First-principles data

Within HSEsol+SOC, the (11-20) surface of PdAuIn [R-3m] (6.6 Å film) (remark: doubtful: it includes the strain energy of another functional's geometry) is found to have a surface energy of 0.95 J/m².